Simulation summary

compound, symmetry, system, functional, remark, result
monoclinic HfO2, #14, "Mn substitutional on Hf, net spin 4 μB at charge -1 and 5 μB at charge -2", DD-r²SCAN, -, transition level above valence band (-1/-2) 3.15 eV; transition level below conduction band (-1/-2) 3.43 eV
Al(C2H5)2Cl on Al/Ni-terminated NiAl(110), -, -, r²SCAN+rVV10//rev-vdW-DF2, the same calculation in rev-vdW-DF2 missed its lab check, "adsorption energy (negative if bound) -1.47 eV; formation energy (against Al(s), CH4(g), HCl(g) and H2(g)) 0.55 eV"
gaseous FeF2(CO)⁺, -, cation of: carbonyldifluoroiron, ωB97M-V//ωB97X-D3(BJ), -, ground-state spin multiplicity 6
amorphous phase of In-Ga-Zn-O with 3:1:2 cation stoichiometry, -, "O atom (bonded to 1 In, 1 Ga and 2 Zn; 3.65 Å from the defect) at an O vacancy (charge +2; the missing O was bonded to 1 In, 2 Ga and 1 Zn; nearest metals Zn at 2.0 Å, In at 2.1 Å, Ga at 2.2 Å, Ga at 2.3 Å and In at 3.7 Å)", r²SCAN, "not checked against measurements; a learned potential made the glass; includes a lasting rearrangement of the glass; without the cell's charged background, about 0.2 eV higher per unit of positive charge; with the core hole its sign may differ", initial-state O 1s binding-energy shift (relative to its element's mean in the defect-free film) -0.17 eV; initial-state O 1s binding-energy shift (relative to the same atom without the defect) -0.05 eV
gas-phase dissociative electron attachment e⁻ + SiEt(NMe2)3 → Si(NMe2)3⁻ + C2H5, -, -, ωB97M-V//ωB97X-D3(BJ), not checked against measurements, thermochemical threshold energy at 0 K 2.71 eV
AlN(10-10) with 1 ML OH atop surface Al and 1 ML H atop surface N (one per site), -, "band of the antisymmetric Al-N stretch of NH bonded to three Al (mixed with the skeletal bend at NH bonded to three Al; skeletal bend at Al bonded to three N and O; 9 modes per cell), 0.9 nm² cell", rev-vdW-DF2, not checked against measurements, "infrared intensity (per cell, field normal to the surface) 4.0 km/mol"
ZrCl4 on C-type (bixbyite) In2O3(111) after fluorination to 3.4 bridging F per square nanometre, -, "coverage 0.56 per nm², intact", HSE06-D3//r²SCAN+rVV10, not checked against measurements; a bond of the surface opens, adsorption energy (negative if bound) -2.88 eV
amorphous Al2O3 with 7.2 OH per nm², -, "reaction MoCl5 → MoCl4* + Cl* at a full inhibitor layer of ethanethiol (bound by EtSH + OH* → C2H5S* + H2O; 4.5 per nm²), 1.11 nm² cell", HSE06-D3(BJ)//r²SCAN+rVV10, "not checked against measurements; a surface atom is drawn up, over an unknown barrier; one patch of a glass that a learned potential made; the slab has a lower form", reaction energy (from the separated reactants to the adsorbed products) -0.62 eV
amorphous-phase InGaZnO4, -, "O atom (bonded to 2 In and 1 Ga; 3.00 Å from the defect) at an O vacancy (charge 0; the missing O was bonded to 3 In and 1 Zn; nearest metals In at 1.7 Å, Zn at 1.7 Å, In at 2.3 Å, In at 2.6 Å and Ga at 3.6 Å)", HSE06 on r²SCAN geometries, such values missed their lab check; a learned potential made the glass, quadrupole coupling C_Q of ¹⁷O 5.90 MHz
single Mg impurity atom in a bond-switched amorphous SiO2 network at ordinary density, -, "charge +2, mean over cells", r²SCAN, not checked against measurements; the glass is a bond-switching model, barrier to migrate 10 Å from its lowest site 1.18 eV
hexagonal La2O3, -, "N–N complex (N_O–N_O), in its lowest form at each charge", DD-r²SCAN, the supercell may bias an open shell's anisotropy; not checked against measurements, "lowest principal value of the elastic dipole (positive if it expands the crystal) (charge +3, Fermi level at the valence band top) 5.1 eV; middle principal value of the elastic dipole (positive if it expands the crystal) (charge +3, Fermi level at the valence band top) 5.8 eV; highest principal value of the elastic dipole (positive if it expands the crystal) (charge +3, Fermi level at the valence band top) 16.8 eV"
bare Ru(0001) surface, -, "surface Ru atom (bonded to 9 Ru, and to 2 C and Ru of the adsorbate; 0.2 Å above the adsorbate-free surface's top heavy atom) beside reacted tricarbonyl(2,3-dimethylbutadiene)ruthenium (split into C8H10O2Ru (on Ru) and CO (on Ru)), coverage 0.99 per nm²", r²SCAN+rVV10, other products may be lower, shortest bond length Ru-Ru 2.64 Å; longest bond length Ru-Ru 2.78 Å; shortest bond length Ru-C (to the adsorbate) 2.18 Å; longest bond length Ru-C (to the adsorbate) 2.31 Å; bond length Ru-Ru (to the adsorbate) 3.18 Å